AlHfSc (#194)
functional: r²SCAN
mean Bader basin volume V_Bader of Sc: 12.3 Å3
mean Bader basin volume V_Bader of Hf: 21.8 Å3
mean Bader basin volume V_Bader of Al: 27.1 Å3

Cr₂Fe₃O₂₄P₆Ti (#1)
functional: r2SCAN+U
mean Bader basin volume V_Bader of Fe: 7.6 Å3
mean Bader basin volume V_Bader of Cr: 10.2 Å3
mean Bader basin volume V_Bader of Ti: 6.7 Å3
mean Bader basin volume V_Bader of P: 2.8 Å3
mean Bader basin volume V_Bader of O: 15.0 Å3

MgNi5Al6 (Cmmm)
functional: r²SCAN
mean Bader basin volume V_Bader of Mg: 5.0 Å3
mean Bader basin volume V_Bader of Ni: 19.5 Å3
mean Bader basin volume V_Bader of Al: 7.9 Å3

Fe₅Ge₃ (#63)
functional: r²SCAN
mean Bader basin volume V_Bader of Fe: 11.5 Å3
mean Bader basin volume V_Bader of Ge: 15.0 Å3

C₁₄H₁₂N₄PbS₂ (#7)
functional: r2SCAN+rVV10
mean Bader basin volume V_Bader of Pb: 25.3 Å3
mean Bader basin volume V_Bader of C: 10.5 Å3
mean Bader basin volume V_Bader of N: 17.1 Å3
mean Bader basin volume V_Bader of H: 6.6 Å3
mean Bader basin volume V_Bader of S: 31.1 Å3

GeLaZr (#139)
functional: r²SCAN
mean Bader basin volume V_Bader of La: 26.8 Å3
mean Bader basin volume V_Bader of Zr: 20.0 Å3
mean Bader basin volume V_Bader of Ge: 31.2 Å3

Ag₃Ga₂In₂ (#12)
functional: r²SCAN
mean Bader basin volume V_Bader of Ag: 20.0 Å3
mean Bader basin volume V_Bader of In: 21.7 Å3
mean Bader basin volume V_Bader of Ga: 18.8 Å3

Na₂PuS₃ (#12)
functional: r²SCAN
mean Bader basin volume V_Bader of Na: 9.4 Å3
mean Bader basin volume V_Bader of Pu: 18.8 Å3
mean Bader basin volume V_Bader of S: 33.4 Å3

LaRh₄Sn₂Y (#187)
functional: r²SCAN
mean Bader basin volume V_Bader of La: 21.2 Å3
mean Bader basin volume V_Bader of Y: 14.8 Å3
mean Bader basin volume V_Bader of Rh: 21.0 Å3
mean Bader basin volume V_Bader of Sn: 20.7 Å3

CuNi₂Rh (#139)
functional: r²SCAN
mean Bader basin volume V_Bader of Ni: 10.7 Å3
mean Bader basin volume V_Bader of Rh: 14.7 Å3
mean Bader basin volume V_Bader of Cu: 10.5 Å3

FeMnO₄Si (#62)
functional: r2SCAN+U
mean Bader basin volume V_Bader of Mn: 10.4 Å3
mean Bader basin volume V_Bader of Fe: 10.1 Å3
mean Bader basin volume V_Bader of Si: 2.9 Å3
mean Bader basin volume V_Bader of O: 14.1 Å3

Pt₅ScTi₄ (#123)
functional: r²SCAN
mean Bader basin volume V_Bader of Sc: 10.0 Å3
mean Bader basin volume V_Bader of Ti: 9.8 Å3
mean Bader basin volume V_Bader of Pt: 21.6 Å3

AuLa₇Pt₄ (#8)
functional: r²SCAN
mean Bader basin volume V_Bader of La: 25.8 Å3
mean Bader basin volume V_Bader of Pt: 36.1 Å3
mean Bader basin volume V_Bader of Au: 37.6 Å3

C15H15BrO3 (P21)
functional: r2SCAN+rVV10
mean Bader basin volume V_Bader of C: 9.5 Å3
mean Bader basin volume V_Bader of H: 6.6 Å3
mean Bader basin volume V_Bader of O: 16.1 Å3
mean Bader basin volume V_Bader of Br: 35.7 Å3

Zr3TiSb2 (Immm)
functional: r²SCAN
mean Bader basin volume V_Bader of Zr: 17.9 Å3
mean Bader basin volume V_Bader of Ti: 14.2 Å3
mean Bader basin volume V_Bader of Sb: 31.2 Å3

Cs₄F₃O₂ (#15)
functional: r2SCAN+rVV10
mean Bader basin volume V_Bader of Cs: 34.4 Å3
mean Bader basin volume V_Bader of O: 15.0 Å3
mean Bader basin volume V_Bader of F: 18.5 Å3

YbTi(PO4)2 (C2/m)
functional: r2SCAN+U
mean Bader basin volume V_Bader of Yb: 13.5 Å3
mean Bader basin volume V_Bader of Ti: 7.6 Å3
mean Bader basin volume V_Bader of P: 2.8 Å3
mean Bader basin volume V_Bader of O: 14.8 Å3

C₁₅H₁₀CsNO₄ (#4)
functional: r2SCAN+rVV10
mean Bader basin volume V_Bader of Cs: 36.3 Å3
mean Bader basin volume V_Bader of C: 8.9 Å3
mean Bader basin volume V_Bader of O: 17.6 Å3
mean Bader basin volume V_Bader of N: 10.7 Å3
mean Bader basin volume V_Bader of H: 5.9 Å3

PdSe₄V (#12)
functional: r2SCAN+rVV10
mean Bader basin volume V_Bader of Pd: 15.3 Å3
mean Bader basin volume V_Bader of V: 10.0 Å3
mean Bader basin volume V_Bader of Se: 24.5 Å3

RbTl2UCl6 (R3)
functional: r2SCAN+U
mean Bader basin volume V_Bader of Rb: 28.4 Å3
mean Bader basin volume V_Bader of Tl: 34.2 Å3
mean Bader basin volume V_Bader of U: 22.2 Å3
mean Bader basin volume V_Bader of Cl: 36.5 Å3

AgBa₂NRu (#123)
functional: r2SCAN+rVV10
mean Bader basin volume V_Bader of Ba: 26.4 Å3
mean Bader basin volume V_Bader of Ru: 26.4 Å3
mean Bader basin volume V_Bader of Ag: 32.4 Å3
mean Bader basin volume V_Bader of N: 13.1 Å3

TlNiCo3O8 (C2/m)
functional: r2SCAN+U
mean Bader basin volume V_Bader of Tl: 19.3 Å3
mean Bader basin volume V_Bader of Ni: 7.7 Å3
mean Bader basin volume V_Bader of Co: 6.9 Å3
mean Bader basin volume V_Bader of O: 12.7 Å3

Be₃Ca₂Cs₂F₁₂ (#198)
functional: r²SCAN
mean Bader basin volume V_Bader of Cs: 35.4 Å3
mean Bader basin volume V_Bader of Ca: 11.8 Å3
mean Bader basin volume V_Bader of Be: 1.3 Å3
mean Bader basin volume V_Bader of F: 16.7 Å3

AuNiPdSn (#216)
functional: r²SCAN
mean Bader basin volume V_Bader of Ni: 12.3 Å3
mean Bader basin volume V_Bader of Pd: 15.9 Å3
mean Bader basin volume V_Bader of Au: 18.4 Å3
mean Bader basin volume V_Bader of Sn: 16.4 Å3